## α-cristobalite SiO₂(101) surface with a single-silanol density of 4.9 nm⁻², reaction O-H* + SiH2I2 → O-SiH2I* + HI (first ligand exchange), 1.63 nm² cell
transition-state theory on rev-vdW-DF2//r2SCAN+rVV10 results
remark: r2SCAN+rVV10 missed its lab check on barriers
log10 r (r in s⁻¹ per free site), from the gas phase at 1 Torr and 100 °C: -4.5
log10 r (r in s⁻¹ per free site), from the gas phase at 1 Torr and 200 °C: -3.6
log10 r (r in s⁻¹ per free site), from the gas phase at 1 Torr and 300 °C: -3.0
log10 r (r in s⁻¹ per free site), from the gas phase at 1 Torr and 400 °C: -2.6
log10 k_ads→TS (k in s⁻¹) at 100 °C: 2.6
log10 k_ads→TS (k in s⁻¹) at 200 °C: 4.5

## Si(100)-(2×1), with one H on each dimer atom, reaction Si-H* + SiHCl3 → Si-SiHCl2* + HCl (ligand exchange on a hydrogen-ended surface), 1.18 nm² cell
transition-state theory on ωB97M-V//r2SCAN+rVV10 results
remark: not checked against measurements
log10 r (r in s⁻¹ per free site), from the gas phase at 1 Torr and 100 °C: -21.9
log10 r (r in s⁻¹ per free site), from the gas phase at 1 Torr and 200 °C: -16.9
log10 r (r in s⁻¹ per free site), from the gas phase at 1 Torr and 300 °C: -13.6
log10 r (r in s⁻¹ per free site), from the gas phase at 1 Torr and 400 °C: -11.3
log10 k_ads→TS (k in s⁻¹) at 100 °C: -15.0
log10 k_ads→TS (k in s⁻¹) at 200 °C: -9.2